Computed values

rhombohedral LiSr₂O₆I (R3̄) by MN15 => calculated smallest direct gap 6.567 eV
orthorhombic Mg₂Zn₂STe₃ (Pmm2) by OFR2 => calculated smallest direct gap 1.444 eV
orthorhombic Mg₂HgZnTe₄ (Pmm2), +1.6% equibiaxial strain in (100), other strain components zero by r²SCAN => calculated smallest direct gap 1.256 eV
tetragonal Tl₂CdZnF₆ (P4/mmm), under biaxial strain of +2.4% in the (001) plane by HSE06 => calculated smallest direct gap 5.052 eV, energy relative to the unstrained cell 6.088 meV/atom, mean in-plane stress, positive in tension 2.623 GPa
trigonal CaAl₂C₂ (P3̄m1), under biaxial strain of -3.6% in the (0001) plane by r²SCAN => calculated smallest direct gap 2.205 eV
Mg3Ge2ZnO6 (Pm), on the lattice of Mg3Sn2ZnO6 by rVV10 => calculated smallest direct gap 2.436 eV
tetragonal Na₂GeMoN₄ (I4̄), -0.8% uniaxial strain parallel to [001] by HSE06 => calculated smallest direct gap 3.089 eV
triclinic CuAlCOCl₄ (P1̄), -1% uniaxial strain parallel to [100] by HSE06+D3(BJ) (remark: doubtful: the cell may not be fully relaxed) => calculated smallest direct gap 5.558 eV